Simulation summary

Task: estimate the BEEF-vdW result for YCu4 in I4/mmm (remark: doubtful: it includes the strain energy of another functional's geometry).
Answer: formation energy -0.1 eV/atom

Q: What does rev-vdW-DF2 give for Li3AcAsP in C2/m (remark: doubtful: it includes the strain energy of another functional's geometry)?
A: The formation energy is -1.0 eV/atom.

Q: What does PBEsol give for La replacing Y (La_{Y}) in Y2MnGa8 in Cmmm (1-in-6 replacement)?
A: The lattice parameter a is 5.952 angstrom, the lattice parameter b is 5.963 angstrom, the cell length c is 11.16 angstrom, the average nearest-neighbor distance at the 12-coordinate dopant site is 3.032 angstrom and the volumetric strain based on volume per atom is 1.915 %.

Task: estimate the r²SCAN result for the (100) surface of AgZnGa in I4mm (film thickness 12.1 Å).
Answer: calculated energy band gap 0.0 eV

Q: What does PBEsol give for Cs substituting for Ba (10-fold site) in Ba4OBr6 in P63mc (1 in 16)?
A: The total spin moment m_s of the cell is 1 μB and the largest local magnetic moment (spin contribution) is 0.268 μB.

Q: What does HSE06 give for the (11-20) surface of Sc2PBi in P63/mmc (film thickness 7.6 Å)?
A: The calculated energy band gap is 0.0 eV.

Q: What does HSEsol give for In5Te6 in C2/m?
A: The average DOS within approximately ±0.4 eV of the Fermi level is 0.234 states/eV per atom.

Task: estimate the r²SCAN result for a neutral Bi-on-Ag antisite defect (Bi_{Ag}) in AgCuIn2Bi2 in F222 (cell size N_atoms = 36).
Answer: average displacement of first-nearest-neighbor atoms away from the defect site 0.175 angstrom and largest host-atom relaxation distance 0.254 angstrom

Task: estimate the PBEsol result for the (100) surface of ordered Mg0.5Hg0.5S in Pna21 (film thickness 7.1 Å).
Answer: electron affinity (EA) 4.3 eV

Q: What does MACE-MPA-0+D3(BJ) (machine-learned potential) give for a neutral Cd-on-Li antisite defect (Cd_{Li}) in LiCdPSe4 in I-4 (35-atom host supercell, chemical potentials taken from the elemental phases)?
A: The defect formation energy is 1.2 eV.

Task: estimate the HSE06 result for In5AlP5As in Cm.
Answer: lattice parameter a 13.73 angstrom, lattice parameter b 4.144 angstrom and cell length c 11.72 angstrom

Q: What does r²SCAN give for Cd replacing Al (Cd_{Al}) in Ti3Al in Pm-3n (1-in-8 replacement)?
A: The energy of substitution is 0.9 eV.